Simulation summary

Compound	Space group	Case	Functional	Remark	Near-Fermi-level density of states (DOS, window half-width ≈ 0.4 eV) [states/eV per atom]
alpha-MgPd3	-	-	DFT-PBEsol	doubtful	0.712
Au	-	-	DFT-PBE	doubtful	0.348
Ga2NAs	R3m	Sn_N, 1 out of 7	DFT-PBEsol	-	0.145
Hf2ZrTi2N5	R3m	Ta_Zr, 1 out of 4	DFT (LDA)	-	0.338
CsCl-type CaHg	Pm-3m	-	DFT-PBEsol	-	0.596
GeSi3C3Sn	Cm	-	vdW-DF-C09	-	0.116
LiCu3	I4/mmm	neutral Vac_Cu (site 2 of 2), 32 atoms/cell	PW91	-	0.323
Ni3Si	P4/mmm	neutral Ni vacancy (site 1 of 2), under +2% of biaxial strain in the (001) plane, 32-atom cell	DFT-PBEsol	-	0.555
ZnGePAs	R3m	-	DFT-PBE	-	0.245
BaSrNb2O6	P4/mmm	neutral Vac_O (site 2 of 3), 30 atoms/cell	DFT-PBE	-	0.293
Ni3Cu3Al2	P-4m2	-	DFT-r2SCAN	-	0.358
BaReO3	Pm-3m	-	LAK	doubtful	0.567
Ti2NbAl9	C2/m	-	DFT-r2SCAN	-	0.328
HfWO4	Cmmm	In_W, 1 out of 4	DFT-PBEsol	-	0.451
TaSiC2	P3m1	N_C (site 5 of 6), 1 out of 18	DFT-PBE	-	0.322
Pt6ZnAl	P4/mmm	-	DFT-PBEsol	-	0.678